DFT results

compound; symmetry; functional; result
Ba3AgSn3; C2/m; r2SCAN; "Ba 5d partial density of states at the Fermi level per eV per Ba atom 0.36; Ag 4d partial density of states at the Fermi level per eV per Ag atom 0.056; Sn 5s partial density of states at the Fermi level per eV per Sn atom 0.008; Sn 5p partial density of states at the Fermi level per eV per Sn atom 0.48"
MnPt; P4/mmm; r2SCAN; "volume-normalized absorption cross section of a small nanosphere in water (400–700 nm) 8.5 μm²/μm³; volume-normalized absorption cross section of a small nanosphere in water (700–1350 nm) 1.4 μm²/μm³"
MgHfAu₂; Fm-3m, cubic; r2SCAN; "Hf 5d partial density of states at the Fermi level per eV per Hf atom 1.18; Au 5d partial density of states at the Fermi level per eV per Au atom 0.12"
BaMg₄Ag; Pmma, orthorhombic; r2SCAN; "average Bader charge of Ba 1.05 e; average Bader charge of Mg 0.64 e; average Bader charge of Ag -3.61 e"
La₂Au₃GaGe₄; P-4m2, tetragonal; r2SCAN; atomic volume 21.1 Å³/atom
Ca₃Fe₂N₄; Imm2, orthorhombic; r2SCAN shifted to the HSE06 gap; "static refractive index n(0) 2.51; electronic part of the relative permittivity (εel) 6.30; real refractive index (589 nm) 2.89; long-wavelength birefringence 0.694; birefringence (λ = 589 nm) 0.909; direct absorption onset at α = 1 μm⁻¹ 2.22 eV"
SrAu₃Sb; Cmcm, orthorhombic; r2SCAN+rVV10; "Au–Sb nearest-neighbor distance 2.60 Å; Sr–Au nearest-neighbor distance 3.43 Å"
Pt₂NbGa; P6₃/mmc, hexagonal; r2SCAN; "reflectance trough wavelength 410 nm; reflectivity at the bottom of the spectral dip 48 %"
LaY₂Ag₃; P4/mmm, tetragonal; r2SCAN; magnetic moment per atom 0.03 μ_B/atom
SrNi₂Al₃; Cmcm, orthorhombic; r2SCAN; avg. Im ε_inter for λ from 800 to 2500 nm 33
LaHfAu₂Ga₂; P-6m2, hexagonal; r2SCAN; "average Bader volume of La 23.3 Å^3; average Bader volume of Hf 14.5 Å^3; average Bader volume of Au 25.6 Å^3; average Bader volume of Ga 18.3 Å^3"
KNa₂NiO₂; P2₁/c, monoclinic; r2SCAN; "K/μ 3.83; speed of sound (longitudinal) 4.35 km/s; shear-wave speed cs 1.91 km/s; average speed of sound 2.16 km/s; Debye temperature (ΘD) 253 K; κL,min 0.70 W/m·K"
Ba₃MgZn₇; Cmcm, orthorhombic; r2SCAN; electronic DOS at the Fermi energy 0.80 per eV per atom
Hf₂ZrP; Cmcm, orthorhombic; r2SCAN; "spectral reflectance R(λ) at 450 nm 46 %; spectral reflectance R(λ) at 550 nm 52 %; spectral reflectance R(λ) at 633 nm 54 %; spectral reflectance R(λ) at 650 nm 55 %"
LaScMg4; F-43m; r2SCAN; "reflectance trough wavelength 670 nm; reflectivity at the bottom of the spectral dip 57 %"
Ba2SrCr2O8; P1; HSE06; computed smallest direct band-gap energy Eg,dir 2.35 eV
Rh2SnAs; P21/c; r2SCAN; "average Bader volume of Rh 17.0 Å^3; average Bader volume of Sn 17.9 Å^3; average Bader volume of As 15.6 Å^3"
Rb₄KPu₃O₁₂; I4/m, tetragonal; r2SCAN+U; atomic volume 16.8 Å³/atom
Pd₂Pt₉Sb; P4/mmm, tetragonal; r2SCAN; "average Bader charge of Pd 0.17 e; average Bader charge of Pt -0.16 e; average Bader charge of Sb 1.10 e"
BaAg₆Sn₂; P4/mmm, tetragonal; r2SCAN; "Sn 5p PDOS per atom integrated over occupied states 3.4; DOS-weighted average of E − EF over occupied Sn 5p states -2.44 eV"
Na₂Cu₂PuTe₄; C2/m, monoclinic; r2SCAN+rVV10; maximum integrated spin magnetization within an atomic sphere 4.72 μB
Ho₃Au₃Sb₄; I-43d, cubic; r2SCAN; conduction-band effective mass 0.29 m_0
La₂NiSb₂; P6₃/mmc, hexagonal; r2SCAN+rVV10; "shear modulus of elasticity 35.2 GPa; Young's modulus E 91.4 GPa; Poisson ratio 0.30; density 6.93 g/cm^3; bulk modulus 74.7 GPa; universal elastic anisotropy index 0.49"
lanthanum orthoborate (LaBO₃); P-1, triclinic; r2SCAN; "C11 217 GPa; C12 78.0 GPa; C13 80.5 GPa; C22 217 GPa; C23 55.8 GPa; C33 190 GPa"